Compound; Case; Functional; Remark; Result
Si(001)-(2×1):H; neutral C atom on Si's site, surface supercell of 2.36 nm²; rev-vdW-DF2//r²SCAN+rVV10; r2SCAN+rVV10 missed its lab check; segregation energy from the ninth to the sixth atomic layer, negative if favourable -0.03 eV
H-covered Si(001)-2×1; neutral Sn atom on Si's site, 2.36 nm² cell; RPBE//r²SCAN+rVV10; r2SCAN+rVV10 missed its lab check; segregation energy from the ninth atomic layer to the sixth atomic layer (negative if favourable) -0.03 eV
Si(001)-(2×1):Cl; neutral Sb atom on Si's site, surface supercell of 2.36 nm²; r²SCAN+rVV10; this method missed its lab check; "segregation energy from the ninth to the sixth atomic layer, negative if favourable 0.00 eV; segregation energy from the ninth atomic layer to the top atomic layer, with that site's Cl gone to the gas as ½ Cl2 (negative if favourable) 0.46 eV"
Ge(001)-(2×1):Cl; neutral Si atom on Ge's site, surface supercell of 1.28 nm²; RPBE//r²SCAN+rVV10; r2SCAN+rVV10 missed its lab check; segregation energy from the ninth to the sixth atomic layer, negative if favourable 0.00 eV
strained Si(001)-2x1:H (−1.5% in-plane, negative for compression); neutral P atom on Si's site, surface supercell of 2.29 nm²; rev-vdW-DF2//r²SCAN+rVV10; r2SCAN+rVV10 missed its lab check; "segregation energy from the ninth to the sixth atomic layer, negative if favourable 0.01 eV; segregation energy from the ninth atomic layer to the top atomic layer, with that site's H gone to the gas as ½ H2 (negative if favourable) -0.60 eV"
strained Si(001)-2x1:H (+3.0% in-plane, negative for compression); neutral As atom on Si's site, surface supercell of 2.51 nm²; rev-vdW-DF2//r²SCAN+rVV10; r2SCAN+rVV10 missed its lab check; "segregation energy from the ninth to the sixth atomic layer, negative if favourable -0.01 eV; segregation energy from the ninth atomic layer to the top atomic layer, with that site's H gone to the gas as ½ H2 (negative if favourable) -0.70 eV"
bare silicon (001) wafer surface, 2×1 reconstructed; neutral Pb atom on Si's site, surface supercell of 2.36 nm²; HSE06-D3(BJ)//r²SCAN+rVV10; r2SCAN+rVV10 missed its lab check; segregation energy from the ninth to the sixth atomic layer, negative if favourable -0.03 eV